formula, system, theory, remark, onset of the O K-edge absorption (where the cross-section reaches 0.25 Mb) [eV], centroid of the O K-edge absorption (over 528 to 548 eV) [eV], peak energy of the O K-edge absorption (the only peak) [eV]
reduced-density amorphous InGaZnO4 (ρ = 5.53 g cm⁻³), "O atom (neighbours Ga at 1.81 Å (which has 4 O), Zn at 1.88 Å (4 O), Zn at 1.95 Å (4 O)), quenched sample no. 6, free of defects, convolved with a 1 eV broadening function, energies calibrated on the observed peak of ZnO", r²SCAN with half a core hole, such values missed their lab check; a learned potential made the glass, 532.31, 539.02, 536.5